DFT results

| formula | space group | case | theory | computed direct gap Eg,dir [eV] |
|---|---|---|---|---|
| 2H-YCuO₂ | P6₃/mmc | shear strain of +3.6% between the [112̄0] and [11̄00] directions | AM05 | 2.662 |
| cubic LiYPdSn | F4̄3m | - | DFT (PBEsol) | 0.971 |
| tetragonal InAl₃P₄ | P4̄m2 | at 1 GPa | GW (G0W0 from HSE06) | 2.579 |
| monoclinic CaO₂ | C2/c | - | hybrid DFT (HSE06) | 5.317 |